First-principles data

LDA run on wurtzite GaSb (P63mc), (10-10) surface, 3.7 Å film finished: E_vac − E_VBM = 5.1 eV [expt.: GaSb (F-43m): ionisation energy 4.71 eV (photothreshold)]
PBE+D3(BJ) run on (001)-oriented ordered Sn0.5Si0.5O2 surface (P-421m), 11.9 Å thin film finished: E_vac − E_CBM = 5.2 eV
PW91 run on niobium vanadium nitride (NbVN2) (P-6m2), (11-20) surface, 8.6 Å thin film finished: workfunction = 4.1 eV
PBE+D3(BJ) run on ordered GaTe0.5Se0.5 (P63mc), atomically thin sheet, 4L finished: directionally averaged hole effective mass (harmonic mean) = 1.251 m0